Computed values

Q: What does r2SCAN+rVV10 give for K3GdAs2S8 (C2/c) (remark: the magnetic order is undecided)?
A: The max. atomic moment is 6.99 μ_B, the μ0M is 0.22 T and the ferromagnetic stabilization energy relative to the lowest competing magnetic order is 0.0 meV per magnetic atom.